Computed values

| Compound | Case | Method | Remark | Removal energy (at the easiest site found, with any ligands taken from the surface) [eV] |
|---|---|---|---|---|
| hydroxylated monoclinic HfO2(-111), with 2.3 terminal OH and 2.3 bridging OH per nm², after adsorbing 6.1 HCl per nm² | removal of one surface atom as HfCl4(g), 1.31 nm² cell | r2SCAN+rVV10 | not checked against measurements; an upper bound | 5.93 |
| S-covered NiAl(110) at a coverage of 13.0 S atoms/nm², starting from the clean surface | removal of one surface atom as Ni(g), surface area of 0.92 nm² per cell | RPBE//r2SCAN+rVV10 | not checked against measurements; a rebuilt layer, which a real surface needn't reach; an upper bound; r2SCAN+rVV10's magnetism here may be an artefact | 4.25 |
| bare buckled-dimer Ge(100), p(2×2) cell, following HF adsorption to 6.3 × 10¹⁴ molecules cm⁻² | removal of one surface atom as GeF4(g), surface area of 1.28 nm² per cell | r2SCAN+rVV10 | not checked against measurements; a rebuilt layer, which a real surface needn't reach; an upper bound | 2.86 |
| initially bare diamond(100), with symmetric dimers (2×1), after adsorbing 7.9 F per nm² | removal of one surface atom as CF2(g), 1.01 nm² cell | RPBE//r2SCAN+rVV10 | not checked against measurements; an upper bound; r2SCAN+rVV10's magnetism here may be an artefact | 7.22 |
| initially bare Ir(111), after adsorbing 5.2 H per nm² | removal of one surface atom as IrH(g), 0.76 nm² cell | RPBE//r2SCAN+rVV10 | not checked against measurements; an upper bound | 7.22 |
| clean Al(100) surface after uptake of 9.4 H atoms/nm² | removal of one surface atom as Al(g), surface area of 1.27 nm² per cell | RPBE//r2SCAN+rVV10 | not checked against measurements; an upper bound | 3.71 |
| initially bare GaAs(110), after adsorbing 2.2 HF per nm² | removal of one surface atom as GaF(g), 1.35 nm² cell | HSE06//r2SCAN+rVV10 | not checked against measurements; an upper bound | 2.46 |
| fluorinated bixbyite In₂O₃ (111) surface, 3.4 bridging fluorine atoms per nm², after replacing 2.3 O per nm² by 2 F each | removal of one surface atom as InF3(g), surface area of 1.78 nm² per cell | rev-vdW-DF2//r2SCAN+rVV10 | not checked against measurements; a rebuilt layer, which a real surface needn't reach; an upper bound | 4.85 |
| Si(111) with one H on every top Si atom after H→F exchange of 7.8 per nm² | removal of one surface atom as SiF(g), surface area of 1.15 nm² per cell | HSE06//r2SCAN+rVV10 | not checked against measurements; an upper bound | 6.03 |
| HF-adsorbed MgO(100) (surface density 5.7 HF nm⁻², no preadsorbed species) | removal of one surface atom as H2O(g), surface area of 1.41 nm² per cell | RPBE//r2SCAN+rVV10 | not checked against measurements; a rebuilt layer, which a real surface needn't reach; an upper bound | 2.78 |
| (0001) surface of fluorinated α-Al₂O₃, 15.3 bridging fluorine atoms per nm², with a further 4.4 HF per nm² adsorbed | removal of one surface atom as H2O(g), surface area of 1.37 nm² per cell | RPBE//r2SCAN+rVV10 | not checked against measurements; a rebuilt layer, which a real surface needn't reach; an upper bound | 0.85 |
| rearranged surface-fluorinated m-ZrO₂(1̄11) slab bearing F, with HF adsorbed at an areal density of 1.5 nm⁻² | removal of one surface atom as ZrF4(g), surface area of 1.33 nm² per cell | r2SCAN+rVV10 | not checked against measurements; an upper bound | 3.05 |
| Si0.5Ge0.5(100), with OH on each dimer's Si and H on its Ge, on alternate sides of the row, after replacing 2.4 OH per nm² by Cl | removal of one surface atom as SiCl(g), surface area of 1.23 nm² per cell | rev-vdW-DF2//r2SCAN+rVV10 | not checked against measurements; an upper bound; one random arrangement of the alloy | 5.13 |
| Br-substituted, OH-terminated amorphous InGaZnO₄ (rearranged, 3.4 OH nm⁻² replaced) | removal of one surface atom as GaBr3(g), surface area of 1.16 nm² per cell | RPBE//r2SCAN+rVV10 | not checked against measurements; a rebuilt layer, which a real surface needn't reach; an upper bound; one patch of a glass that a learned potential made | 3.64 |
| Mo(110) + 0.5 ML O (2×1, 3-fold hollow) + 14.3 Cl(ads) per nm² | removal of one surface atom as MoO2Cl2(g), surface area of 1.12 nm² per cell | rev-vdW-DF2//r2SCAN+rVV10 | not checked against measurements; a rebuilt layer, which a real surface needn't reach; an upper bound | 2.45 |
| 4H-SiC(0001), with one H on each top Si atom, after adsorbing 12.2 O per nm² | removal of one surface atom as CO2(g), surface area of 0.98 nm² per cell | RPBE//r2SCAN+rVV10 | not checked against measurements; a rebuilt layer, which a real surface needn't reach; an upper bound; on the hexagonally stacked one of this polytype's two terraces | 7.08 |
| α-quartz SiO2(0001) with 9.7 geminal silanols per nm², after replacing 3.5 OH per nm² by Cl | removal of one surface atom as SiCl4(g), 1.44 nm² cell | r2SCAN+rVV10 | not checked against measurements; an upper bound | 8.02 |
| rearranged form of fluorinated β-Ga2O3(010), with terminal F and bridging F, after replacing 2.9 O per nm² by 2 F each | removal of one surface atom as GaF3(g), 1.37 nm² cell | rev-vdW-DF2//r2SCAN+rVV10 | not checked against measurements; a rebuilt layer, which a real surface needn't reach; an upper bound | 3.18 |
| AlN(0001), with NH2 on three in four of the top Al atoms and NH3 on the rest, after replacing 6.0 NH2 per nm² by Cl | removal of one surface atom as AlCl3(g), 1.00 nm² cell | RPBE//r2SCAN+rVV10 | not checked against measurements; a rebuilt layer, which a real surface needn't reach; an upper bound; the polar slab has an unscreened field | 2.89 |
| H-covered InP(110) at a coverage of 8.2 H atoms/nm², starting from the clean surface | removal of one surface atom as InH3(g), surface area of 1.47 nm² per cell | HSE06//r2SCAN+rVV10 | not checked against measurements; an upper bound | 5.79 |
| Ru(0001) with O preadsorbed in 25% of the hcp hollows (2×2) after an uptake of 7.9 × 10¹⁴ Cl atoms/cm² | removal of one surface atom as RuO2Cl2(g), surface area of 1.01 nm² per cell | RPBE//r2SCAN+rVV10 | not checked against measurements; an upper bound | 2.87 |
| initially bare Cu(111), after adsorbing 6.1 F per nm² | removal of one surface atom as CuF(g), 0.66 nm² cell | r2SCAN+rVV10 | not checked against measurements; an upper bound | 4.51 |
| TiN(111), with a full layer of O in the places of the next N, after adsorbing 19.4 Cl per nm² | removal of one surface atom as TiCl4(g), 0.93 nm² cell | rev-vdW-DF2//r2SCAN+rVV10 | not checked against measurements; a rebuilt layer, which a real surface needn't reach; an upper bound | 2.31 |
| SnO₂(110) (rutile, fluorinated, initial terminal F: 4.7 nm⁻², initial bridging F: 4.7 nm⁻², HF adsorbed: 0.8 nm⁻²) | removal of one surface atom as SnF4(g), surface area of 1.29 nm² per cell | HSE06//r2SCAN+rVV10 | not checked against measurements; an upper bound; sensitive to the slab's thickness | 4.68 |
| bare Pd(110) surface | removal of one surface atom as Pd(g), surface area of 0.86 nm² per cell | rev-vdW-DF2//r2SCAN+rVV10 | not checked against measurements; an upper bound; its electronic state is in doubt; r2SCAN+rVV10's magnetism here may be an artefact | 4.26 |
| HCl-treated bixbyite Y₂O₃(111) (bare before treatment, 4.6 HCl/nm² adsorbed) | removal of one surface atom as H2O(g), surface area of 1.94 nm² per cell | rev-vdW-DF2//r2SCAN+rVV10 | not checked against measurements; a rebuilt layer, which a real surface needn't reach; an upper bound | 1.22 |
| reconstructed fluorinated wurtzite ZnO(101̄0) surface bearing F, after replacement of 1.5 O atoms per nm² with 2 F each | removal of one surface atom as ZnF2(g), surface area of 1.34 nm² per cell | rev-vdW-DF2//r2SCAN+rVV10 | not checked against measurements; a rebuilt layer, which a real surface needn't reach; an upper bound | 2.57 |